DFT results

compound; space group; case; method; VBM depth below vacuum [eV]
Ba6ZrO8; No. 225; (110) surface plane, top layer half a layer of Ba, then 2 O, from the bulk band edges; r2SCAN; 3.0
Cu2MgSiSeS3; No. 8; (11-2) surface plane, top layer Se, then Si, from the bulk band edges; r2SCAN; 5.5